Simulation summary

PBEsol on HSE06 geometries predicts that a Na_Ga center in wurtzite GaN (charge -1, spin 1/2, about Cs symmetry, nucleus: Ga with 4 N at 1.94 to 1.95 Å, 3.43 Å from the atom with the most spin) has a ⁶⁹Ga quadrupole coupling constant of 1.90 MHz and an integrated spin magnetization in the atom's Voronoi volume of -0.001 electrons.